r2SCAN+rVV10 gives Hf2O3Se [P2_1] a ρ_calc of 9.22 g/cm³, an energy relative to competing phases of 165 meV per atom and a cohesive energy of the solid of 7.22 eV atom⁻¹.